Computed values

Calculations on the Si-O complex (substitutional Si and off-center substitutional O on two Ir sites) in cubic Ir (#225) (separated by 4.26 Å, their lattice sites by 4.72 Å, 1 host atom adjacent to both, 3 Ir around O, 108-site supercell) with DFT (r2SCAN) yield a shortest O-Ir distance of 1.99 Å and a displacement of O off the lattice site of 1.19 Å.